First-principles data

Formula	System	Functional	Remark	pre-reactive complex energy relative to the separated reactants (free molecule and empty glass) [eV]
amorphous Si₂₈B₆P₄O₇₅ (BPSG, 3 B : 2 P : 14 Si)	reaction P-O + H2 → P-H + H-O of one molecule with one P-O bond, P–O scission at a site chosen as representative, 1.56 Å bond, target P bound to 4 O, leaving-group O shared by 1 P and 1 Si with a bridging angle of 147°	rev-vdW-DF2 on r2SCAN+rVV10 geometries	not checked against measurements; the glass is a bond-switching model	-0.13